Computed values

[PBEsol] TiAu2Ga (P4/mmm), neutral Ga antisite on the Au site, 32-atom cell: average nearest-neighbor outward relaxation at the defect site = -0.006 Å, maximum displacement of a host atom from its unrelaxed position = 0.059 Å
[r2SCAN] YCu2Zn (Pnma), neutral Cu monovacancy (9-fold site), 32-atom cell: average nearest-neighbor outward relaxation at the defect site = -0.023 Å, maximum displacement of a host atom from its unrelaxed position = 0.202 Å
[r2SCAN+D3(BJ)] Hf3VS2Se6 (Cm), neutral Hf monovacancy (next to 1 S and 5 Se), 36-atom cell: average nearest-neighbor outward relaxation at the defect site = 0.020 Å, maximum displacement of a host atom from its unrelaxed position = 0.189 Å
[HSE06] ZnN6 (C2), neutral N monovacancy (site 8 of 8), 42-atom cell: average nearest-neighbor outward relaxation at the defect site = -0.432 Å, maximum displacement of a host atom from its unrelaxed position = 1.203 Å
[PBEsol] Ag3Bi3ZrS8 (R-3m), neutral Ag-on-Bi antisite, 30-atom cell: average nearest-neighbor outward relaxation at the defect site = -0.090 Å, maximum displacement of a host atom from its unrelaxed position = 0.610 Å
[r2SCAN+rVV10] TiCo2Se3 (P21/m), neutral Ti monovacancy, 24-atom cell: average nearest-neighbor outward relaxation at the defect site = -0.021 Å, maximum displacement of a host atom from its unrelaxed position = 0.195 Å
[PBEsol] TiMnRhSn (F-43m), neutral Sn monovacancy, 32-atom cell: average nearest-neighbor outward relaxation at the defect site = -0.120 Å, maximum displacement of a host atom from its unrelaxed position = 0.135 Å
[r2SCAN] Ca5Bi3O12 (P-62m), neutral Bi monovacancy, 40-atom cell (remark: doubtful: the cell, or its vacuum, may be too small for this result): average nearest-neighbor outward relaxation at the defect site = 0.391 Å, maximum displacement of a host atom from its unrelaxed position = 1.018 Å
[r2SCAN] MgIn2Se4 (P-42m), neutral In antisite on the Mg site, 28-atom cell: average nearest-neighbor outward relaxation at the defect site = 0.040 Å, maximum displacement of a host atom from its unrelaxed position = 0.044 Å
[PBEsol] Fe3Pt13 (Amm2), neutral Pt monovacancy (site 1 of 7), 32-atom cell: average nearest-neighbor outward relaxation at the defect site = -0.049 Å, maximum displacement of a host atom from its unrelaxed position = 0.076 Å
[r2SCAN] Ga6NP5 (C222), neutral P vacancy (site 2 of 3), 24-atom cell: average nearest-neighbor outward relaxation at the defect site = -0.194 Å, maximum displacement of a host atom from its unrelaxed position = 0.503 Å
[r2SCAN] Mn5Si (P-62m), neutral Mn monovacancy (next to 10 Mn and 2 Si), 36-atom cell: average nearest-neighbor outward relaxation at the defect site = -0.029 Å, maximum displacement of a host atom from its unrelaxed position = 0.091 Å
[r2SCAN] SrMg2H6 (P4/mmm), neutral Sr monovacancy, 72-atom cell: average nearest-neighbor outward relaxation at the defect site = 0.163 Å, maximum displacement of a host atom from its unrelaxed position = 0.181 Å
[HSE06] SnGe3O8 (C2/m), neutral O monovacancy (site 2 of 3), 36-atom cell: average nearest-neighbor outward relaxation at the defect site = -0.024 Å, maximum displacement of a host atom from its unrelaxed position = 0.374 Å
[r2SCAN+D3(BJ)] Ti2Pd3Te8Se2 (P3m1), neutral Te vacancy (site 8 of 8), 45-atom cell: average nearest-neighbor outward relaxation at the defect site = 0.374 Å, maximum displacement of a host atom from its unrelaxed position = 0.406 Å
[r2SCAN] K2YSbS4 (P2/m), neutral S monovacancy (next to 2 Sb and 1 Y), 32-atom cell: average nearest-neighbor outward relaxation at the defect site = -0.103 Å, maximum displacement of a host atom from its unrelaxed position = 0.295 Å